According to LDA, delafossite LaCuO2 in R-3m (+2% uniaxial strain along [11-20]) has a frequency of the lowest Γ-point optical mode (negative values denote imaginary frequencies) of 116.3 cm⁻¹. At the LDA level, Ag1 Mg2 Sb1 in Fm-3m shows a frequency of the lowest Γ-point optical mode (negative values denote imaginary frequencies) of 67.24 cm⁻¹. According to HSE06, MoIr2Si2 in P-3m1 has a frequency of the lowest Γ-point optical mode (negative values denote imaginary frequencies) of 96.89 cm⁻¹. According to r2SCAN, ScBiS3 in R3c has a frequency of the lowest Γ-point optical mode (negative values denote imaginary frequencies) of 49.85 cm⁻¹, an orientationally averaged electronic relative permittivity ε_r,∞ of 9.256 and a long-wavelength refractive index n_∞ averaged over polarisation directions of 3.042.